DFT results

PBEsol on r²SCAN+rVV10 geometries predicts that an isolated slab with 6 metal-atom layers built from bulk P42/nmc HfO₂ in the (101) orientation (indexed on a 3.6 × 3.6 × 5.2 Å cell, 1×2 cell, bare, doped with 2 Y for Hf and 1 O vacancy per 89 Å² cell, dopants in the outermost cation layer) (remark: the same calculation in r2SCAN+rVV10 missed its lab check; the doped film is only metastable; the doped film is only metastable with the dopants in the middle) has an E_seg(Y) relative to the slab's central layers (negative means segregation is preferred) of -0.751 eV per Y.